First-principles data

formula & system & theory & remark & log10(equilibrium coverage) of the molecularly adsorbed species at 250 °C, as a fraction of sites and with reactions neglected \\
\hline
bare amorphous Al2O3 & MoOCl4 adsorbed, 1.11 nm² cell, gas at 10 Pa & transition-state theory on ωB97M-V//r2SCAN+rVV10 & not checked against measurements; one patch of a glass that a learned potential made; the adsorbed molecule has a nearly broken bond & 0.0 \\